| formula | symmetry | system | functional | remark | theoretical energy band gap [eV] | measured |
|---|---|---|---|---|---|---|
| HgCd6Se5Te2 | R3m, No. 160 | - | HSE06 | - | 0.53 | - |
| ScPd6Ge2 | P-62m | on the lattice of ScPd6Sn2 | HSE06 | - | 0.00 | - |
| Ba4Pt | Pm-3m | -0.75% biaxial strain in the (001) plane | r2SCAN+rVV10 | - | 0.00 | - |
| Cu4P3S4 | P-1, No. 2 | -2.4% (001) biaxial strain | HSE06 | - | 2.02 | - |
| CaF2 | Fm-3m | +1% uniaxial strain along [111] | DD-r2SCANH | - | 12.67 | unstrained CaF2 (Fm-3m): band gap = 12.0 eV (298 K) |
| Nb3Ru5Ir4 | Pmmm, No. 47 | at the lattice parameters of Nb3Ru5Co4 | r2SCAN | - | 0.00 | - |
| W3Si4 | I4/mmm, No. 139 | - | r2SCAN+SOC | - | 0.00 | - |
| ZrTi2Se6 | C2/m, No. 12 | - | HSE06+D3(BJ) | doubtful | 0.24 | - |
| lead telluride | P6_3/mmc, No. 194 | - | TASK | - | 1.00 | PbTe (Fm-3m): band gap = 0.3 eV (approximate) |
| B20 chromium monogermanide | - | -3% biaxial (001) strain at constant perpendicular cell length | rSCAN | - | 0.00 | - |
| Fe3Ge | Pm-3m, No. 221 | +1% (001) biaxial strain | LDA | - | 0.00 | - |
| La2SnBr2 | R-3m, No. 166 | -1% (0001) biaxial strain | HSE12 | - | 0.62 | - |